DFT results

PBE0-D3(BJ)/SMD//B3LYP-D4 run on aqueous oxidation of the Si-Si bond of Si(NH2)3-SiH3 (a cluster model of silicon-rich nitride) by H2O2, stepwise oxidative pathway, 1 M etchant, 3 added explicit waters (remark: this method missed its lab check) finished: effective activation Gibbs energy at 25 °C (maximum rise above the lowest preceding minimum, reactants included) = 46.9 kJ/mol, log10(k_Eyring/s⁻¹) per bond at 25 °C with 1 mol/L etchant = 4.6